{"compound": "CH2C(C)CH2* → CH2CC* + CH2* on Al-terminated Al3Ta(110)", "method": "harmonic transition-state theory on optB88-vdW//rev-vdW-DF2", "remark": "the same calculation in rev-vdW-DF2 missed its lab check on barriers", "log10 of the forward rate constant in s⁻¹ (200 °C)": -1.6, "log10 of the forward rate constant in s⁻¹ (300 °C)": 1.0, "log10 of the forward rate constant in s⁻¹ (400 °C)": 2.9, "log10 of the backward rate constant in s⁻¹ (300 °C, per site at unit coverages)": 4.3}
{"compound": "the gas-phase reaction WF6 + C6H5OH → W(OC6H5)F5 + HF", "system": "second reactant: a molecular model of a phenolic hydroxyl; surface modeled: an oxidised carbon mask, or a resist", "method": "ωB97X-D3(BJ)", "W-F distance (reacting bond in the first reactant) [Å]": 1.84, "W-F Mayer bond order (reacting bond in the first reactant)": 1.09, "Hirshfeld charge on the W in the first reactant [e]": 0.99, "H-O distance (reacting bond in the second reactant) [Å]": 0.96, "H-O Mayer bond order (reacting bond in the second reactant)": 0.96}
{"compound": "amorphous indium-gallium oxide (1:1 In:Ga)", "system": "O atom (bonded to 2 In and 2 Ga; to 1 In and 2 Ga without the defect; 2.94 Å from the defect) at an O vacancy holding one H (charge +1; as H on metal; the missing O was bonded to 3 In; nearest metals In at 2.0 Å, In at 2.2 Å, In at 2.5 Å, Ga at 3.4 Å and In at 3.4 Å)", "method": "HSE06 on r2SCAN geometries", "remark": "such values missed their lab check; a learned potential made the glass", "quadrupole coupling C_Q of ¹⁷O [MHz]": -2.79}
{"compound": "single Sb adatom on a free-standing h-BN monolayer containing a single B vacancy", "method": "HSE06+rVV10 on r2SCAN+rVV10 geometries", "remark": "the same calculation in r2SCAN+rVV10 missed its lab check", "binding energy (at its deepest site, against the free atom, positive if bound) [eV]": 8.63, "energy relative to an adatom on the pristine sheet (at its deepest site) [eV]": -8.46}
{"compound": "atomic Zn adlayer on Cu(111)", "system": "cell cross-section 0.9 nm^2", "method": "rev-vdW-DF2", "remark": "not checked against measurements", "mean adsorption energy per adsorbate (negative if bound) (1.1 per nm²) [eV]": -1.10, "mean adsorption energy per adsorbate (negative if bound) (17.7 per nm²) [eV]": -1.44}
{"compound": "diamond cubic Si", "space_group": "Fd-3m", "system": "Sb on Si's site next to Zn on Si's site, charge 0, spin 1/2, about Cs symmetry, nucleus: Si with 4 Si at 2.35 to 2.36 Å, 3.79 Å from the atom with the most spin, mean of 2 alike, the lower in isotropic coupling's size of 2 such", "method": "r2SCAN on HSE06 geometries", "remark": "probably depends on the cell's size", "net spin on the atom (in its Voronoi cell) [electrons]": 0.015}
{"compound": "polar Pca2₁ ZrO2 containing Ba on 3.12% of cation sites together with compensating O-site vacancies on 1.56% of O sites", "system": "-1% biaxially strained (001) film, disorder represented by a single Zr31BaO63 SQS, concerted polarization flip, polar and spacer layers exchanging roles", "method": "HSE06 on r2SCAN+rVV10 geometries", "remark": "not checked against measurements", "switching barrier [meV per formula unit]": 54.4}
{"compound": "TiN(111)/orthorhombic Hf0.5Zr0.5O2/TiN(111) stack", "system": "Zr atom (bonded to 5 O at 2.03 to 2.39 Å and 1 Ti at 3.63 Å; 2.7 Å into the orthorhombic Hf0.5Zr0.5O2 from the electrode's outer plane that the polarization points towards) in a stack", "method": "LAK ΔSCF on r2SCAN geometries", "remark": "atoms' shifts narrowly missed their lab check; one small model of the interface; the stack's own moments are left out; a final state screened by an electron from the metal, up to 1 eV under the poorly screened one; the oxide's binding energies are probably too high", "difference of the Zr 3d binding energy from that of gaseous ZrF4 (the solid's counted from the Fermi level, and the gas's from the vacuum level) [eV]": -10.40}